Simulation summary

According to DFT (PBE), a (10-10) film of ZnTe (about 11 Å thick, with O for the outermost Te) has an electron affinity (EA) of 4.33 eV.

At the DFT (LDA) level, the (100) surface of SnHfO4 (Cmmm) (13.5 Å film) shows an electron affinity (EA) of 6.35 eV.

According to DFT (LDA), a sheet of 3R-MoSSe (R3m) (2 layers) (remark: doubtful) has an electron affinity (EA) of 3.83 eV.

According to DFT (PBEsol), a (100)-oriented LaYV₂O₈ surface (I4̄m2, No. 119) (7.3 Å thick film) has an electron affinity (EA) of 4.06 eV.

According to DFT (PBEsol), a (112̄0)-oriented ZnSiCS surface (R3m, No. 160) (6.6 Å thick film) has an electron affinity (EA) of 3.90 eV.

Experimentally, InAs (F-43m) has an electron affinity of 4.9 eV (300 K). At the RPBE level, a (101̄0)-oriented wurtzite indium arsenide surface (P6₃mc, No. 186) (14.9 Å thick film) shows an electron affinity (EA) of 4.07 eV.

At the DFT (PBE) level, an ultrathin sheet of ordered GaSe₀.₂₅S₀.₇₅ (remark: doubtful) shows an electron affinity (EA) of 3.89 eV.

According to r2SCAN+rVV10, an ultrathin sheet of manganese(III) chloride (P3₂12, No. 153) (1 layer thick) (remark: not the ground state) has an electron affinity (EA) of 6.39 eV.